Computed values

At the r2SCAN+rVV10 level, the reaction Hf(MeCp)2Me2 → C14H19Hf* + H* (by C-H scission; Hf(MeCp)2Me2 = dimethylbis(methylcyclopentadienyl)hafnium) at a full inhibitor layer of acetic acid (bound by AcOH → C2H3O2* + ½ H2; 7.4 per nm²), less one molecule per cell, on bare (110) face of tungsten (supercell area of 1.48 nm²) (remark: not checked against measurements) shows a transition-state level, with the zero of energy at the separated reactants of 2.21 eV and a transition-state energy difference between the inhibited and uninhibited surfaces (inhibited − uninhibited, each at its best site) of 4.80 eV.
According to r2SCAN+rVV10, the reaction [C2H3O2]* + RuCpEt(CO)2 → [C2H3O2]Ru(C5H5)Et(CO)* + CO (RuCpEt(CO)2 = dicarbonyl(cyclopentadienyl)(ethyl)ruthenium) at a full inhibitor layer of acetic acid (bound by AcOH → C2H3O2* + ½ H2; 5.6 per nm²) on pristine TiN(100) (supercell area of 1.78 nm²) (remark: not checked against measurements; from a constrained structure, not a true saddle) has a transition-state level, with the zero of energy at the separated reactants of 4.70 eV and a transition-state energy relative to the adsorbed state of 5.17 eV.
At the ωB97M-V//r2SCAN+rVV10 level, the reaction O-[C3H9Si]* + InMe3 → O-InMe2* + [C3H9Si]Me (InMe3 = trimethylindium) at a full inhibitor layer of (dimethylamino)trimethylsilane (bound by SiMe3(NMe2) + H* → SiC3H9* + C2H7N; 2.5 per nm²), less one molecule per cell, on a-HfO2 with a surface OH coverage of 6.7 per nm² (supercell area of 1.19 nm²) (remark: not checked against measurements; one patch of a glass that a learned potential made) shows a transition-state level, with the zero of energy at the separated reactants of 1.22 eV, a transition-state energy relative to the adsorbed state of 2.54 eV, a reaction energy before product desorption, relative to the separated reactants of -0.22 eV and a reaction energy between isolated reactants and isolated products of 0.30 eV.
At the optB88-vdW//r2SCAN+rVV10 level, the reaction RuO4 → RuO3* + O* at a full inhibitor layer of 1-octanethiol (bound by OctSH → C8H17S* + ½ H2; 6.1 per nm²) on bare (111) face of copper (supercell area of 1.48 nm²) (remark: not checked against measurements; from a constrained structure, not a true saddle; the top may be a constrained point on the way into the layer) shows a transition-state level, with the zero of energy at the separated reactants of 1.50 eV and a transition-state energy difference between the inhibited and uninhibited surfaces (inhibited − uninhibited, each at its best site) of 3.40 eV.
According to optB88-vdW//r2SCAN+rVV10, the reaction Ru(acac)3 → Ru(acac)2* + acac* (Ru(acac)3 = tris(acetylacetonato)ruthenium) at a full inhibitor layer of aniline (bound by aniline → C6H6N* + ½ H2; 1.9 per nm²), less one molecule per cell, on bare (0001) face of ruthenium (supercell area of 1.57 nm²) (remark: not checked against measurements) has a transition-state level, with the zero of energy at the separated reactants of -1.91 eV, a transition-state energy relative to the adsorbed state of 0.81 eV and a transition-state energy difference between the inhibited and uninhibited surfaces (inhibited − uninhibited, each at its best site) of 1.00 eV.